First-principles data

Crystal  Case  Method  Remark  Result
amorphous phase of In-Ga-Zn-O with 4:2:3 cation stoichiometry  Zn atom (bonded to 5 O at 1.99 to 2.14 Å), no defects, quench #1  r²SCAN  such values missed their lab check; a learned potential made the glass  C_Q (e²qQ/h) of ⁶⁷Zn -10.0 MHz; η (EFG) 0.88
the reaction CH2CC* + O* → CHCC* + OH* on Rh(211)  -  optB88-vdW//rev-vdW-DF2  the same calculation in rev-vdW-DF2 missed its lab check  activation energy Ea (reference: reactants adsorbed separately) 1.35 eV